When an O atom (bonded to 3 In at 2.06 to 2.11 Å) in amorphous In-Ga-Zn oxide (In:Ga:Zn = 2:1:1) (defect-free, quenched sample 7) is calculated with HSE06 on r2SCAN geometries (remark: such values missed their lab check; a learned potential made the glass), the ¹⁷O QCC (C_Q) is 5.88 MHz.

We ran r²SCAN on a Zn atom (bonded to 4 O; 2.18 Å from the defect) at an O vacancy holding one H (charge +1; as H on metal; the missing O was bonded to 2 In, 1 Ga and 1 Zn; nearest metals In at 1.8 Å, Zn at 2.2 Å, Ga at 2.2 Å, In at 2.5 Å and Zn at 3.4 Å) in amorphous In-Ga-Zn oxide (In:Ga:Zn = 1:3:6) (remark: such values missed their lab check; a learned potential made the glass; includes a lasting rearrangement of the glass) and found that its ⁶⁷Zn C_Q is 25.0 MHz and its asymmetry parameter of the nuclear quadrupole interaction is 0.59.

When a 2-atom Ti cluster on CH3-terminated Si(111), with one CH3 per top-layer Si atom (most stable configuration found, no reaction with the surface) is calculated with rev-vdW-DF2 (remark: the same calculation in r2SCAN+rVV10 missed its lab check; may include a change of the surface itself; an atom lies within the surface; rests on an intact structure that is metastable against reacting with the surface; the flat form isn't level), the E/atom above the bulk metal is 3.26 eV and the mean adsorption energy per atom relative to free atoms (positive = exothermic) is 2.13 eV.

When a gain peak (mostly the antisymmetric N-H stretch of weakly hydrogen-bonded NH2 bonded to Si) in the infrared difference spectrum (after less before, reacting groups only, field normal to the surface, 20 cm-1 line width) of the step Mo(CO)6 → Mo(CO)5* + CO on β-phase Si3N4 (0001) surface with areal densities of 6.0 NH2/nm² and 6.0 NH/nm² (cell area 1.5 nm²) is calculated with r2SCAN+rVV10 (remark: such values missed their lab check in r2SCAN+rVV10; the product may have lower forms), the harmonic wavenumber is 3637 cm⁻¹.

When the band of the symmetric N-C stretch of CH3 bonded to N (mixed with the rock of CH3 bonded to N; one mode per cell) at the reacting site after the step O-H* + SiMe3(NMe2) → O-SiMe2(NMe2)* + CH4 on SiO2 (amorphous, surface OH: 4.1 nm⁻²) (cell area 1.5 nm²) is calculated with PBEsol (remark: not checked against measurements; one small patch, and a learned potential made the glass; the product may have lower forms; rough, from few k-points), the infrared band strength per cell, summed over the two in-plane axes is 340 km/mol.

When ReO3F → ReO3 + F (gas phase) is calculated with B2GP-PLYP-D3(BJ)//ωB97X-D3(BJ) (remark: not checked against measurements), the BDE at 0 K is 5.53 eV.

We ran r²SCAN on interstitial Ni in MgO [Fm-3m] (remark: a lower state may be missing) and found that its Ni local moment for q = +1 (PAW sphere) is 0.84 Bohr magnetons.

When the reaction Al(NMe2)* + F* + HNMe2(g) → Al(NMe2)2* + HF(g) at a top Al atom (originally bonded to 5 F) on amorphous AlF3 (1.39 nm² cell) is calculated with RPBE//r2SCAN+rVV10 (remark: not checked against measurements; one site of one small amorphous model), the reaction energy of the ligand's uptake is 1.44 eV.

When Ag solute atom at the [001] symmetric tilt Σ5 (210) grain boundary in face-centred cubic Rh (1 solute atom per 0.81 nm²) is calculated with r²SCAN (remark: only its sign was checked against measurements; the host has moments that may be an artifact), the Rice-Wang strengthening energy per solute atom (positive = strengthening, negative = embrittling), solute in its most stable site on either fracture surface is -0.88 eV and the change in work of separation per area, solute in the most favourable surface site on either side of the fracture is -0.17 J/m².

When the Au impurity on the (111) surface of Ni [No. 225] (surface: unreconstructed (557), step type: A, terrace width: 12.0 Å, step length per Au: 7.3 Å, substitution site: step-foot Ni (top layer)) is calculated with PBEsol (remark: converged only to about 0.04 eV), the WF shift vs. the pristine surface is 0.02 eV.

When TaNiB [Cmcm] (r2SCAN structure, axes c < a < b) is calculated with r2SCAN + spin-orbit coupling + Boltzmann transport with a constant mean free path (remark: the same calculation in r2SCAN missed its lab check; so anisotropic that a polycrystal's value can lie far from the mean), the 295 K Hall concentration (unsigned, from the mean Hall coefficient) is 3.54 ×10²² cm⁻³ and the Hall mobility at 295 K divided by the mean free path in nm is 1.01 cm² V⁻¹ s⁻¹.

We ran r2SCAN+rVV10 on the Na interstitial (Na(i)) in rhombohedral GeTe (remark: this charge state isn't settled) and found that its Q_Bader(Na), q = -1 is 0.80 e.

When a free-standing (111) film of 3 cation layers cut from polar orthorhombic (Pca21) HfO2 (polar axis c, with 1 × (OH⁻ added on the positive face and H⁺ added on the negative face) per 45 Å² cell) is calculated with one-shot HSE06 on r2SCAN+rVV10 orbitals and geometries (remark: this method missed its lab check; sensitive to the arrangement of H; the k-mesh can miss a band edge), the ionisation potential from the bulk valence band maximum at the positively polarised face is 7.78 eV and the bulk-referenced IP on the negative side of the polarization is 7.40 eV.

When the H2SO4-assisted Si-O hydrolysis step in aqueous etching of SiO2 (modeled by the Si(OSiH3)F2-OSiH3 cluster) (3 additional explicit water molecules, 1 M preassociated etchant, associative pathway) is calculated with LC-ωPBE-D3(BJ)/SMD//B3LYP-D4 (remark: this method missed its lab check), the free energy of the pre-reaction complex with respect to the isolated reactants at 25 °C is 33.3 kJ mol⁻¹, the first transition-state free energy referenced to the reactants at infinite separation (silicon–oxygen bond formation, 25 °C) is 60.6 kJ mol⁻¹, the free energy of intermediate 1 (adduct) at 25 °C with respect to the separated reactants is 48.4 kJ mol⁻¹, the relative Gibbs energy of TS2 (2 H transfers, 25 °C, separated reactants = 0) is 52.0 kJ mol⁻¹, the Gibbs free energy of the second intermediate (adduct) relative to the separated reactants at 25 °C is 49.2 kJ mol⁻¹ and the free energy at 25 °C of the third activated complex (cleavage of the Si-O bond) with the separated reactants taken as zero is 63.0 kJ mol⁻¹.

When Li2AgAl intermetallic [No. 216] is calculated with RPBE (remark: not checked against measurements), the G/A (ballistic) across (001) is 0.822 ×10¹⁵ S/m², the G/A (ballistic) across (110) is 0.798 ×10¹⁵ S/m², the G/A (ballistic) across (111) is 0.825 ×10¹⁵ S/m² and the direction-averaged specific Sharvin conductance is 0.815 ×10¹⁵ S/m².

When the Be + Cl system (two neutral atoms in free space) (energetically most favorable electronic state identified) is calculated with scalar-relativistic r2SCAN, the ε_HOMO(R = 0.7 Å) is -2.85 eV, the ε_HOMO(R = 0.8 Å) is -3.73 eV, the ε_HOMO(R = 0.9 Å) is -4.33 eV, the ε_HOMO(R = 1 Å) is -4.47 eV, the ε_HOMO(R = 1.1 Å) is -4.52 eV and the ε_HOMO(R = 1.2 Å) is -4.59 eV.